TiIrO4 [I41md]
functional: r2SCAN+D3(BJ)
remark: doubtful: the average over energy may be far from the value at the Fermi level itself, and can even change the other way
density of states within about 0.4 eV of the Fermi energy: 0.410 states/eV per atom